Simulation summary

SmPd3S4 (Pm-3n) was studied in r2SCAN, for its lowest face, where its surface energy equals 0.80 J/m² and its work function equals 5.06 eV.
N substituting for O (N<sub>O</sub>) in orthorhombic Bi<sub>2</sub>ZrO<sub>5</sub> (Pnma, No. 62) was studied in the study of a defect (r2SCAN, against HSE06's band edges), where its defect's formation energy in mid-gap, under the growth that favours it equals 2.90 eV.
orthorhombic ZnSiAsP (I2<sub>1</sub>2<sub>1</sub>2<sub>1</sub>, No. 24) was studied in r2SCAN+rVV10, where its calculated band gap equals 1.4 eV.
Within DFT-r2SCAN, BaCuSiTe3 (Pc) is found to have an energy of formation of -0.8 eV/atom.